DFT-r2SCAN predicts that the (10-10) surface of MgYSc2Zn4 (space group R-3m) (6.8 Å film) has a mean nearest-neighbour (NN) spacing of 2.787 Å, a slab thickness between the outermost nuclei of 5.583 Å and a shortest interatomic distance of 2.619 Å.
DFT-PBEsol predicts that Cl substituting for S in Cd3STe2 (space group Imm2) (1 in 5) has a calculated width of the largest electronic gap close to E_F of 0.476 eV and a calculated E_gap (HOMO-LUMO) of 0.000 eV.
DFT-r2SCAN predicts that In substituting for Mg (site 3 of 3) in Mg5ZnO6 (space group R3) (1 in 20) has a lattice parameter a of 5.697 Å, a c lattice constant of 15.41 Å, an average of the 4 shortest interatomic distances from the doping site of 2.126 Å and a relative change in mean atomic volume of 1.990 %.
vdW-DF-cx predicts that 12H polytype of CdI2 (space group P-3m1) has a calculated bandgap of 2.27 eV. As measured, CdI2 (phase not stated) has a band gap of 3.1 eV (bulk).
DFT-r2SCAN gives Lu3HfN4 (space group Cmmm) a calculated bandgap of 0.00 eV.
DFT-r2SCAN predicts that the Hf2WTiO8 (100) surface (space group Cmm2) (10.0 Å thick film) (remark: doubtful) has a near-E_F spin polarization of 99.95 % and a maximum local spin moment of 0.905 μ_B.
DFT-PBEsol gives the LaCuO3 (010) surface (space group Pbcm) (19.0 Å thick film) a surface energy σ of 0.99 J/m^2.
MS1 gives the Ge2SnTe4 (110) surface (space group C2/m) (11.6 Å thick film) a near-Fermi-level density of states (DOS, window half-width ≈ 0.2 eV) of 0.201 states/eV per atom.
r2SCAN+SOC predicts that a Nb substitutional on Ti (next to 6 Ge, 4 Si, 2 Ti and 2 W) in Ti3WGe4Si4 (space group P2) (substituted fraction x = 1/6) has a near-Fermi-level density of states (DOS, window half-width ≈ 0.4 eV) of 0.377 states/eV per atom.
DFT-r2SCAN gives the ScTa4Fe5 (110) surface (space group P4/mmm) (8.6 Å thick film) a net magnetic moment μ of 0.51 μ_B/atom.
rev-vdW-DF2 predicts that the (100) surface of ZrS (space group P4/nmm) (16.1 Å film) (remark: doubtful: it includes the strain energy of another functional's geometry) has a surface energy σ of 1.44 J/m^2.
DFT-r2SCAN predicts that the ScW (100) surface (space group P4/nmm) (11.2 Å thick film) has an electron work function of 3.51 eV.
DFT-r2SCAN gives the CuBiS2 (11-20) surface (space group R-3m) (8.3 Å thick film) a surface energy σ of 0.22 J/m^2.
DFT-r2SCAN predicts that neutral antisite vanadium on the Fe sublattice in VFe4Au (space group F-43m) (24-atom supercell, elemental reference states) (remark: doubtful) has a defect formation enthalpy ΔH_f of 0.21 eV.
TM gives a neutral Cr monovacancy (next to 2 Co, 4 Cr and 6 Hf) in HfCrCo (space group Amm2) (supercell of 36 atoms) a near-Fermi-level density of states (DOS, window half-width ≈ 0.4 eV) of 1.141 states/eV per atom.
DFT-r2SCAN gives a Te substitutional on Sb in famatinite Cu3SbS4 (substituted fraction x = 1/4) a near-Fermi-level density of states (DOS, window half-width ≈ 0.4 eV) of 0.305 states/eV per atom.
DFT-r2SCAN predicts that a neutral Si interstitial in Sn8GeSi7 (space group P-4) (32-atom cell) has a calculated E_gap (HOMO-LUMO) of 0.104 eV.
DFT (LDA) gives Y3Sc3RhPbSi (space group P-6) (remark: doubtful: it includes the strain energy of another functional's geometry) a ΔE_mix vs. P-62m Y3Sc3RhSi2 and P-62m Y3Sc3RhPb2 of 3.744 meV atom⁻¹.
DFT-HSE06 gives a vanadium substitutional on Mo in CaMo2O4 (space group Imma) (substituted fraction x = 1/8) (remark: doubtful) a calculated width of the largest electronic gap close to E_F of 1.721 eV and a calculated E_gap (HOMO-LUMO) of 1.721 eV.
PET-OMat-S (machine-learned potential) predicts that Zr2Co2Sn (space group Cmmm) has a volume of 17.6 Å³ per atom.
DFT-r2SCAN predicts that Sn substituting for Sb in LiCa3SbO6 (space group R-3c) (1 in 4) has a total spin moment per cell of 1 μ_B and a maximum local spin moment of 0.087 μ_B.
MS-B86bl gives a Zn substitutional on Al (13-fold site) in Zr5Al4 (space group P63/mcm) (substituted fraction x = 1/16) a near-Fermi-level density of states (DOS, window half-width ≈ 0.4 eV) of 0.837 states/eV per atom.
PET-OMAD-S (machine-learned potential) predicts that PtPd4Ag4 (space group I4/mmm) has an E_form of -0.02 eV per atom.
DFT-PBEsol predicts that Sn2SeSO10 (space group C2) has a one-third of the trace of the high-frequency dielectric tensor of 3.374 and a long-wavelength refractive index n_∞ averaged over polarisation directions of 1.837.
WC predicts that a Pb substitutional on Ta in Ta4N5 (space group I4/m) (substituted fraction x = 1/16) has a near-Fermi-level density of states (DOS, window half-width ≈ 0.4 eV) of 0.208 states/eV per atom.
DFT-PBEsol gives WNbVCrC3 (space group Pm) an E_form of -0.28 eV per atom.
TASK predicts that the CsPdCl3 (110) surface (space group Ibam) (8.3 Å thick film) has a VBM depth below vacuum of 5.70 eV.
DFT-HSE06 predicts that the CaMg5As4 (11-20) surface (space group P-3m1) (6.4 Å thick film) has a calculated E_g (direct) of 1.258 eV.
DFT-r2SCAN predicts that a Ca substitutional on Ag in Ag3NO3Se (space group R3c) (substituted fraction x = 1/12) has an energy of substitution of -4.43 eV.
DFT-PBEsol predicts that the Rb2TeAt6 (101) surface (space group I4/m) (20.2 Å thick film) has an electron affinity of 4.24 eV.
r2SCAN+rVV10 gives Cs3Li3Fe3AsS5 (space group P1) (well-separated dopants) a total spin moment per cell of 22 μ_B and a maximum local spin moment of 3.386 μ_B.
MACE-MPA-0 (machine-learned potential) gives a neutral C monovacancy (site 1 of 2) in Hf5Ga2C3 (space group C2/m) (30-atom supercell, elemental reference states) a defect formation enthalpy ΔH_f of 2.94 eV.